Compound; Space group; Case; measured; Method; Remark; Result
cubic Pd3Hf; Pm-3m, no. 221; neutral vacant Pd site (Va_Pd), calculated in a cell of 32 atoms; -; DFT-HSE06; doubtful; density of states within about 0.4 eV of the Fermi energy 0.248 states/eV per atom
Li2Ti2Pt2AlGa; P4mm; -; -; DFT-r2SCAN; -; "density ρ 8.228 g/cc; nearest-neighbor distance averaged over all atoms 2.625 Å; average distance from Ga to its 10 nearest neighbors 2.737 Å; average distance from Al to its 10 nearest neighbors 2.732 Å"
trigonal Ag3Pd2Pt; P-3m1, no. 164; neutral vacant Ag site (Va_Ag), calculated in a cell of 36 atoms; -; DFT-PBEsol; -; density of states within about 0.4 eV of the Fermi energy 0.723 states/eV per atom
monoclinic CrCaF5; C2/c, no. 15; In atom occupying a Ca lattice site (In_Ca), 1 out of 4; -; DFT-r2SCAN; doubtful; energy of substitution 6.11 eV
orthorhombic Ti3NSe; Cmcm, no. 63; -; -; DFT-HSE06; -; density of states within about 0.2 eV of the Fermi energy 0.460 states/eV per atom
orthorhombic Zn5Co6Hf; Cmmm, no. 65; (010) surface, 12.2 Å thick; -; DFT-r2SCAN; doubtful: the cells may be in different spin or electronic states, so their differences needn't come from the stated change; density of states within about 0.2 eV of the Fermi energy 0.872 states/eV per atom
BeCd4S5; I-4; P substituting for S (next to 4 Cd), 1 in 15; -; AM05; doubtful: the moment doesn't fit the electron count, so bands are partly filled on this k-mesh; "total spin moment per cell 0.899 μ_B; highest spin moment of any atom 0.164 μ_B"
tetragonal CoGaZr4; I422, no. 97; -; -; DFT-PBEsol; -; "density of states within about 0.4 eV of the Fermi energy 1.200 states/eV per atom; GH 29.78 GPa; VRH Young's modulus 82.70 GPa; Poisson's ratio (Hill) 0.389; speed of sound (longitudinal, polycrystalline) 4.708 km s⁻¹; transverse acoustic velocity vT in polycrystalline form 2.010 km s⁻¹"
orthorhombic Zn2CdMg2O5; Imm2, no. 44; -; -; r2SCAN+rVV10; -; "calculated largest gap near EF 1.459 eV; calculated electronic gap between occupied and empty levels 1.459 eV"
β-NaFeO2-type zinc germanium nitride; -; Be atom occupying a Zn lattice site (Be_Zn), 1 out of 8; undoped ZnGeN2 (Pna21): band gap = 3.4 eV (photoluminescence); GW (G0W0 from r2SCAN); -; "calculated largest gap near EF 3.489 eV; calculated electronic gap between occupied and empty levels 3.489 eV"
PtCl2Br2; P-1; S substituting for Br, 1 in 14; -; DFT (LDA); -; "total spin moment per cell 1 μ_B; highest spin moment of any atom 0.352 μ_B"
monoclinic SnZrS3Se; Cm, no. 8; neutral vacant S site (Va_S) (site 3 of 3), calculated in a cell of 36 atoms; -; rVV10; -; density of states within about 0.4 eV of the Fermi energy 0.157 states/eV per atom
Cd2Hg2Zn4Se5S3; Pm; -; -; DFT-PBEsol; -; "average distance from S to its 4 nearest neighbors 2.444 Å; average distance from Se to its 4 nearest neighbors 2.545 Å"
monoclinic La6GeTe3S2; C2/m, no. 12; P atom occupying a Te lattice site (P_Te) (site 2 of 2), 1 out of 9; -; DFT-PBEsol; -; energy of substitution 0.29 eV
Ti2Se3; R-3c; (10-11) surface, 10.3 Å film; -; DFT-r2SCAN; -; electron affinity 5.04 eV
wurtzite-derived Mg2SbN3; Cmc21; (100) surface, 10.3 Å film; -; HSE12; -; calculated minimum vertical band gap 3.125 eV